Calculated properties

According to r2SCAN+rVV10, NaLiLu2Te4 (space group #166) has a total magnetic moment per atom of 0.0 μ_B/atom.

According to DFT-r2SCAN, Cr2Ga3 (space group P4/m) has a density of 7.01 g cm⁻³, a cohesive energy of 3.13 eV per atom and a N(EF) of 0.551 per eV per atom.

At the DFT-PBE level, LaIrSi (space group #198) shows a K0 of 111 GPa.

According to DFT-r2SCAN, Mn4SnSb3 (space group #187) has a V/N of 21 Å³/atom.